compound  space group  case  experiment  functional  result
BFeHoS  P4/nmm, no. 129  spin-unpolarized  -  PBE  bulk elastic modulus 92 GPa
F2Na5O4V  P2_1/c, no. 14  -  -  r2SCAN  ΔEf -2.51 eV atom⁻¹
monoclinic O3Y2  -  -  -  diffusion Monte Carlo on cohesion (with LDA's fixed nodes, against r2SCAN)  DMC correction to the cohesive energy 0.00 eV atom⁻¹
marcasite LiO2  Pnnm, no. 58  -  -  r2SCAN+rVV10  maximum local magnetic moment 0.26 μB; net magnetization 0.00 T; magnetic energy difference ΔE = E_other − EFM (lowest-energy other order) -20 meV per magnetic atom
Mn6P2Se3  R3m, no. 160  -  -  r2SCAN  cell volume per atom 18.2 Å3/atom
Al2LuSbTe6  Pm, no. 6  -  -  HSE06  computed band-gap energy 1.17 eV
L10 FeNi  P4/mmm  -  -  PBE  elastic shear modulus 91 GPa; tensile modulus 236 GPa
Cl6ScW  Fm-3m, no. 225  -  -  r2SCANh  computed direct band gap 1.98 eV; mass per unit volume 3.11 g/cc
VOBr  Pmmn  -  density 4.53 g/cm³ (X-ray density)  r2SCAN  mass per unit volume 4.36 g/cc; decomposition energy ΔEd (compound minus competing phases) 10 meV per atom; cohesive energy (E_coh) 4.94 eV atom⁻¹
F2Fe  C2/m, no. 12  -  F2Fe (rutile, P42/mnm): density 4.28 g/cm³  r2SCAN+U  mass per unit volume 4.13 g/cc; decomposition energy ΔEd (compound minus competing phases) 24 meV per atom
Au6Co8Sn13Th13  R3, no. 146  -  -  r2SCAN  cell volume per atom 24.6 Å3/atom
BaCuFS  P4/nmm, no. 129  -  -  HSE06  cell volume per atom 19.2 Å3/atom
rhombohedral Cr2S3  R-3, no. 148  -  -  PBE  magnetic moment per atom 0.00 Bohr magnetons per atom
BrClHg  Pnma, no. 62  -  -  r2SCAN+rVV10  cell volume per atom 28.6 Å3/atom
HfLu2O4S  Cmc2_1, no. 36  -  -  r2SCAN with spin-orbit coupling  valence-band-edge spin splitting calculated with r²SCAN 2 meV; Rashba parameter at the VBM (r2SCAN) 0.09 eV Å; fraction of the valence-band-edge spin texture along a single axis (r2SCAN) 94 %; overall weight of one spin axis in the VB-edge spin texture with the r2SCAN meta-GGA 93 %; r²SCAN spin-splitting energy ΔE at the CBM 0.000 meV
Bi2Lu2O5Se  I-4m2, no. 119  -  -  HSE06+D3  ΔEf -2.24 eV atom⁻¹
xenotime-type AsEuO4  -  -  -  r2SCAN  computed direct band gap 0.49 eV
GaO6V3  P1, no. 1  -  -  r2SCAN+U+rVV10  ΔEf -2.42 eV atom⁻¹
ordered PbBr0.5Cl1.5  Pmc2_1, no. 26  -  -  DD-RSH-CAM with spin-orbit coupling  computed DD-RSH-CAM Eg(min. direct) − Eg(fundamental) 0.30 eV
Sr4CrOsTc2O12  P4/m  transition: Curie  -  PBE linear response, Monte Carlo  TC (linear response) 705 K
NaSb  P2_1/c, no. 14  -  -  r2SCAN+rVV10  elastic shear modulus 11 GPa; tensile modulus 29 GPa
γ-O6Sr3W  -  -  -  r2SCAN  ΔEf -2.99 eV atom⁻¹
Re2MnB2  Immm  -  -  r2SCAN  computed band-gap energy 0.00 eV
H6SSi2  I4_1md, no. 109  -  -  r2SCAN+D4  magnetic moment per atom 0.00 Bohr magnetons per atom
FeLa2MnO6  R-3, no. 148  -  -  PBE  maximum local magnetic moment 3.27 μB; net magnetization 0.69 T; abs(P(EF)) 100 %; magnetic energy difference ΔE = E_other − EFM (lowest-energy other order) 60 meV per magnetic atom
Br5NbORb2  I4mm, no. 107  -  -  G0W0@r2SCAN  smallest direct energy gap from single-shot GW with r²SCAN orbitals and eigenvalues 3.71 eV; r2SCAN-based G0W0 direct–fundamental gap difference 0.03 eV
Ba3MnO4  Pmn21  -  -  r2SCAN+rVV10  maximum local magnetic moment 3.88 μB; net magnetization 0.00 T; magnetic energy difference ΔE = E_other − EFM (lowest-energy other order) -13 meV per magnetic atom
HI2La  P6_3/mmc, no. 194  -  -  r2SCAN  electronic contribution to the dielectric constant from r2SCAN 4.88
As2GaK3  Ibam, no. 72  -  -  DD-r2SCANH with spin-orbit coupling  Eg^dir − Eg (DD-r2SCANH) 0.03 eV
Br2Mn  Pnnm, no. 58  -  -  r2SCAN+rVV10  magnetic moment per atom 0.00 Bohr magnetons per atom
CaGdCrO4  Aem2  -  -  r2SCAN  computed direct band gap 2.86 eV
CrFeO6Sr2  Fm-3m, no. 225  -  -  r2SCAN  computed band-gap energy 0.00 eV